Mn4Pt15Ga in #123; r2SCAN meta-GGA; density of states at the Fermi level 0.74 per eV per atom
CsCeAuS3 in #11; r2SCAN+rVV10; mean atoms-in-molecules (AIM) basin volume for Cs 37.2 Å³; mean atoms-in-molecules (AIM) basin volume for Au 22.4 Å³; mean atoms-in-molecules (AIM) basin volume for Ce 18.4 Å³; mean atoms-in-molecules (AIM) basin volume for S 30.5 Å³
AuSnGeAs in #160; r2SCAN+rVV10; Au 5d contribution to N(EF) in states per eV per Au atom 0.088; Sn 5s contribution to N(EF) in states per eV per Sn atom 0.12; Sn 5p contribution to N(EF) in states per eV per Sn atom 0.53; Ge 4s contribution to N(EF) in states per eV per Ge atom 0.084; Ge 4p contribution to N(EF) in states per eV per Ge atom 0.18; As 4s contribution to N(EF) in states per eV per As atom 0.094
C10H18Cu2N4O10 in P-1; r2SCAN+rVV10; B/G 2.63; longitudinal sound velocity vL 4.36 km/s; transverse speed of sound 2.19 km/s; mean sound speed 2.46 km/s; Debye temperature θD 354 K; κ_min 1.1 W m⁻¹ K⁻¹
Ti2PSe2 in #166; r2SCAN+rVV10; bulk modulus B0 54 GPa
C16H17IN2O3 in #2; r2SCAN+rVV10; electron effective mass m* 5.40 m_0
VPd8Cu2 in #12; r2SCAN meta-GGA; Bader partial charge averaged over V sites 1.32 e; Bader partial charge averaged over Pd sites -0.23 e; Bader partial charge averaged over Cu sites 0.26 e
ScTi2 in #63; r2SCAN meta-GGA; real part of the relative permittivity at 633 nm 2.4; Im(ε) at 633 nm 24